1. amorphous InGaZnO4 of low density (4.75 g/cm³), random O atom, defect-free: r2SCAN with a full core hole (remark: such values missed their lab check; a learned potential made the glass) onset of the O K-edge absorption (where the cross-section reaches 0.25 Mb, with 1 eV broadening, calibrated to ZnO's measured peak, mean over the 4 sites where it's bonded to 1 In and 2 Ga) 532.39 eV, onset of the O K-edge absorption (where the cross-section reaches 0.25 Mb, with 1 eV broadening, calibrated to ZnO's measured peak, mean over the 8 sites where it's bonded to 1 In, 1 Ga and 1 Zn) 531.66 eV, onset of the O K-edge absorption (where the cross-section reaches 0.25 Mb, with 1 eV broadening, calibrated to ZnO's measured peak, mean over the 3 sites where it's bonded to 1 In and 2 Zn) 531.57 eV, centroid of the O K-edge absorption (over 528 to 548 eV, with 1 eV broadening, calibrated to ZnO's measured peak, mean over 32 sites) 538.50 eV, centroid of the O K-edge absorption (over 528 to 548 eV, with 1 eV broadening, calibrated to ZnO's measured peak, lowest of 32 sites) 538.02 eV, centroid of the O K-edge absorption (over 528 to 548 eV, with 1 eV broadening, calibrated to ZnO's measured peak, highest of 32 sites) 538.88 eV
2. amorphous In-Ga oxide (In:Ga = 3:1), O atom (neighbours Ga at 1.82 Å (which has 4 O), In at 2.06 Å (5 O), In at 2.22 Å (6 O)), defect-free, quenched sample 4, 1 eV broadening, energy scale calibrated to ZnO's measured peak: LAK with a full core hole on r2SCAN geometries (remark: such values missed their lab check; a learned potential made the glass) onset of the O K-edge absorption (where the cross-section reaches 0.25 Mb) 531.87 eV, centroid of the O K-edge absorption (over 528 to 548 eV) 538.58 eV, peak energy of the O K-edge absorption (1st of 4 peaks) 533.7 eV, peak energy of the O K-edge absorption (2nd of 4 peaks) 536.3 eV, peak energy of the O K-edge absorption (3rd of 4 peaks) 538.5 eV, peak energy of the O K-edge absorption (4th of 4 peaks) 541.9 eV
3. amorphous 10:1:1 indium-gallium-zinc oxide, O atom (neighbours In at 2.04 Å (which has 5 O), In at 2.14 Å (5 O), In at 2.17 Å (6 O)), quenched structure 4, no defects, broadening of 1 eV, energy axis shifted so the ZnO peak matches experiment: r2SCAN with a full core hole (remark: such values missed their lab check; a learned potential made the glass) onset of the O K-edge absorption (where the cross-section reaches 0.25 Mb) 530.88 eV, centroid of the O K-edge absorption (over 528 to 548 eV) 538.39 eV, peak energy of the O K-edge absorption (1st of 3 peaks) 532.4 eV, peak energy of the O K-edge absorption (2nd of 3 peaks) 540.6 eV, peak energy of the O K-edge absorption (3rd of 3 peaks) 547.1 eV
4. amorphous In-Ga-Zn oxide (In:Ga:Zn = 3:1:1), O atom (neighbours Ga at 1.86 Å (which has 4 O), Ga at 2.06 Å (4 O), In at 2.18 Å (6 O), In at 2.33 Å (6 O); 2.35 Å from the defect) at an O vacancy (charge 0; the missing O was bonded to 1 In and 2 Ga; nearest metals Ga at 1.6 Å, In at 1.7 Å, Ga at 2.4 Å, Zn at 2.6 Å and In at 3.4 Å), 1 eV broadening, energy scale calibrated to ZnO's measured peak: r2SCAN with half a core hole (remark: such values missed their lab check; a learned potential made the glass) onset of the O K-edge absorption (where the cross-section reaches 0.25 Mb) 532.36 eV, centroid of the O K-edge absorption (over 528 to 548 eV) 538.51 eV, peak energy of the O K-edge absorption (1st of 2 peaks) 534.4 eV, peak energy of the O K-edge absorption (2nd of 2 peaks) 539.1 eV